Task: estimate the r2SCAN+rVV10//rev-vdW-DF2 result for Zr(cyclo[CCHCHCHCH]) adsorbed on Al-terminated D023-ZrAl3(110) (remark: the same calculation in rev-vdW-DF2 missed its lab check).
Answer: reaction energy of formation from solid zirconium, gaseous CH4 and gaseous H2 4.87 eV